Simulation summary

formula  space group  theory  result  measured
alpha-zirconium nitride iodide  Pmmn  vdW-DF3-opt2  density 5.34 g/cc; decomposition energy ΔEd (compound minus competing phases) -116 meV atom⁻¹  density 5.31 g/cm³ (FeOCl type, X-ray density, X-ray powder diffraction)
Pd₂YSi₂  I4/mmm  r2SCAN meta-GGA  density 7.00 g/cc; decomposition energy ΔEd (compound minus competing phases) -70 meV atom⁻¹; cohesion energy 5.31 eV/atom; N(EF) 0.42 per eV per atom  -
Lu₃Si₅ contact to 2 × 10²⁰ cm⁻³ doped Si  -  DFT (PBEsol)  work of separation W_sep 2.77 J m⁻²  -
ZnP₂H₄  I4̄2d  r2SCAN meta-GGA  ΔEf -0.15 eV/atom  -
2H-tin(IV) sulfide  -  optB88-vdW  density 4.31 g/cc  density 4.5 g/cm³ (berndtite, synthetic)
Th₂S₃ (dithorium trisulfide)  Pnma  DFT (PBE)  total magnetic moment per atom 0.00 μB/atom  -
Si, doped with 10^18.6 cm⁻³ B, grown at 1125 °C  -  Ours   (r2SCAN)  log10 hole carrier concentration (cm-3) 18.60; common logarithm of the solubility per cubic centimeter 20.04; chemical potential excess over saturation -0.488 eV  -
Na₄SiO₄ (tetrasodium orthosilicate)  P1̄  r2SCAN meta-GGA  density 2.69 g/cc; cohesion energy 4.54 eV/atom  density 2.65 g/cm³
Pb₃Pt₂  P3̄m1  r2SCAN+rVV10  density 14.00 g/cc; decomposition energy ΔEd (compound minus competing phases) 114 meV atom⁻¹; cohesion energy 4.44 eV/atom; N(EF) 0.47 per eV per atom  -
Cu₂Tl₂GeS₄  Ccce  DD-RSH-CAM  bandgap calculated with the DD-RSH-CAM functional 1.82 eV  -
RhCuTl₂Cl₆  R3  r2SCAN meta-GGA  average volume per atom 24.8 Å3/atom  -
LaPdSbO6  P312  HSE06 hybrid DFT  calculated bandgap 3.58 eV  -